DFT results

Hf(OtBu)4 adsorbed on bare Ru(0001), coverage 0.63 per nm², intact / vdW-DF2 / minimum Hf-Ru distance between adsorbate Hf and surface Ru 3.11 angstrom